crystal & symmetry & system & method & remark & result \\
\hline
Ca3Al2GaSi2NbO14 & C2 & - & r2SCAN+D3(BJ) & - & theoretical energy band gap 4.39 eV \\
RbKTl$_2$Br$_4$ & P2/m & - & r2SCAN0 & - & theoretical energy band gap 5.07 eV \\
Ga2S2Se & Cc & -3% biaxial strain in the (001) plane, other dimensions held & DFT (r2SCAN) & - & theoretical smallest direct gap 2.278 eV \\
InB2AsSb2 & P3m1 & - & MACE-MPA-0 (machine-learned potential) & - & incompressibility 42 GPa \\
MgSc2SiO6 & R-3 & - & DFT (r2SCAN) & without LO-TO splitting & highest Γ-point phonon frequency 763 cm-1 \\
ZrIr2Li & P4/mmm & on the lattice of ZrIr2Zn & DFT (LDA) & - & theoretical energy band gap 0.00 eV \\
Cu2HgTiSSe3 & Cm & +3% shear strain between [001] and [010] & DFT (PBEsol) & - & strain energy per atom 0.768 meV/atom; τ 0.379 GPa \\
Sc$_3$N$_2$S & Immm & - & optB88-vdW & - & theoretical energy band gap 0.00 eV \\
pseudobrookite magnesium dititanate & - & - & DFT (PBEsol) & - & lowest zone-centre optic mode frequency (negative when imaginary) 115.4 cm-1; lattice thermal conductivity at room temperature, averaged over x, y and z 8.712 W/(m·K); κ$_l$,avg (300 K, no isotope scattering) 8.745 W/(m·K) \\
Ta2HfW5 & P-4m2 & - & rev-vdW-DF2 & - & V/N 16.8 Å³ per atom \\
InGaAl2N4 & C2/m & at 7.5 GPa & evGW@r2SCAN & - & theoretical smallest direct gap 4.001 eV \\
SbAlB$_2$P$_4$ & Pm & - & DFT (PBEsol) & without LO-TO splitting & highest Γ-point phonon frequency 681 cm-1 \\